Computed values

r2SCAN predicts that ZrPdPt2 in #63 has a lowest principal value of ρe-ph at 300 K from the r2SCAN functional of 12.84 μΩ cm, a resistivity anisotropy ρ_max/ρ_min (r2SCAN) of 1.43, a ρph(77 K) from Ziman's formula with r2SCAN of 2.58 μΩ cm, a temperature coefficient of the phonon-limited resistivity at 300 K in r2SCAN of 0.357 % per K, a Drude momentum relaxation time at T = 300 K calculated with r²SCAN of 48.3 fs and a plasma energy ħω_p (r2SCAN) of 2.54 eV.
r2SCAN gives KCo2As2 in #139 a lowest principal value of ρe-ph at 300 K from the r2SCAN functional of 16.61 μΩ cm, a resistivity anisotropy ρ_max/ρ_min (r2SCAN) of 7.20, a ρph(77 K) from Ziman's formula with r2SCAN of 3.54 μΩ cm, a temperature coefficient of the phonon-limited resistivity at 300 K in r2SCAN of 0.366 % per K, a Drude relaxation time at 300 K of 21.1 fs and a plasma energy ħω_p (r2SCAN) of 3.16 eV.
r2SCAN gives Sm3Pd4As4 in #71 a lowest principal value of ρe-ph at 300 K from the r2SCAN functional of 51.61 μΩ cm.
r2SCAN gives antiperovskite Nd3InN in #221 a lowest principal value of ρe-ph at 300 K from the r2SCAN functional of 31.85 μΩ cm.
r2SCAN gives BaCu9Au4 in #140 a lowest principal value of ρe-ph at 300 K from the r2SCAN functional of 10.85 μΩ cm, a resistivity anisotropy ρ_max/ρ_min (r2SCAN) of 1.27, a ρph(77 K) from Ziman's formula with r2SCAN of 2.18 μΩ cm, a temperature coefficient of the phonon-limited resistivity at 300 K in r2SCAN of 0.351 % per K, a Drude momentum relaxation time at T = 300 K calculated with r²SCAN of 21.6 fs and a plasma energy ħω_p (r2SCAN) of 4.41 eV.
r2SCAN predicts that CaNi2Cu2Al in #65 has a lowest principal value of ρe-ph at 300 K from the r2SCAN functional of 6.25 μΩ cm, a resistivity anisotropy ρ_max/ρ_min (r2SCAN) of 2.81, a ρph(77 K) from Ziman's formula with r2SCAN of 1.69 μΩ cm, a temperature coefficient of the phonon-limited resistivity at 300 K in r2SCAN of 0.365 % per K, a Drude momentum relaxation time at T = 300 K calculated with r²SCAN of 19.9 fs and a plasma energy ħω_p (r2SCAN) of 4.76 eV.
r2SCAN gives K2YO2 in #164 a lowest principal value of ρe-ph at 300 K from the r2SCAN functional of 2.38 μΩ cm, a resistivity anisotropy ρ_max/ρ_min (r2SCAN) of 593.69, a ρph(77 K) from Ziman's formula with r2SCAN of 0.56 μΩ cm, a temperature coefficient of the phonon-limited resistivity at 300 K in r2SCAN of 0.374 % per K, a Drude momentum relaxation time at T = 300 K calculated with r²SCAN of 211.8 fs and a plasma energy ħω_p (r2SCAN) of 2.55 eV.
r2SCAN gives TiVC2 in #59 a lowest principal value of ρe-ph at 300 K from the r2SCAN functional of 29.74 μΩ cm, a resistivity anisotropy ρ_max/ρ_min (r2SCAN) of 1.72, a ρph(77 K) from Ziman's formula with r2SCAN of 3.79 μΩ cm, a temperature coefficient of the phonon-limited resistivity at 300 K in r2SCAN of 0.430 % per K, a Drude momentum relaxation time at T = 300 K calculated with r²SCAN of 5.4 fs and a plasma energy ħω_p (r2SCAN) of 4.93 eV.
r2SCAN gives Hf2TiInB4 in #187 a lowest principal value of ρe-ph at 300 K from the r2SCAN functional of 15.59 μΩ cm, a resistivity anisotropy ρ_max/ρ_min (r2SCAN) of 3.34, a ρph(77 K) from Ziman's formula with r2SCAN of 2.65 μΩ cm, a temperature coefficient of the phonon-limited resistivity at 300 K in r2SCAN of 0.405 % per K, a Drude momentum relaxation time at T = 300 K calculated with r²SCAN of 19.0 fs and a plasma energy ħω_p (r2SCAN) of 3.56 eV.
r2SCAN gives Mg2Rh2B in #64 a lowest principal value of ρe-ph at 300 K from the r2SCAN functional of 4.40 μΩ cm, a resistivity anisotropy ρ_max/ρ_min (r2SCAN) of 2.38, a ρph(77 K) from Ziman's formula with r2SCAN of 1.01 μΩ cm, a phonon-limited TCR at 300 K of 0.394 % per K, a Drude momentum relaxation time at T = 300 K calculated with r²SCAN of 33.0 fs and a plasma energy ħω_p (r2SCAN) of 4.56 eV.
r2SCAN predicts that CaNi2Si2 in #139 has a lowest principal value of ρe-ph at 300 K from the r2SCAN functional of 12.33 μΩ cm, a resistivity anisotropy ρ_max/ρ_min (r2SCAN) of 1.10, a ρph(77 K) from Ziman's formula with r2SCAN of 1.73 μΩ cm, a temperature coefficient of the phonon-limited resistivity at 300 K in r2SCAN of 0.382 % per K, a Drude momentum relaxation time at T = 300 K calculated with r²SCAN of 12.2 fs and a plasma energy ħω_p (r2SCAN) of 5.51 eV.
r2SCAN predicts that Y2Cu9Zn8 in R-3m has a lowest principal value of ρe-ph at 300 K from the r2SCAN functional of 19.04 μΩ cm, a resistivity anisotropy ρ_max/ρ_min (r2SCAN) of 1.43, a ρph(77 K) from Ziman's formula with r2SCAN of 4.18 μΩ cm, a temperature coefficient of the phonon-limited resistivity at 300 K in r2SCAN of 0.354 % per K, a Drude relaxation time at 300 K of 11.6 fs and a plasma energy ħω_p (r2SCAN) of 4.21 eV.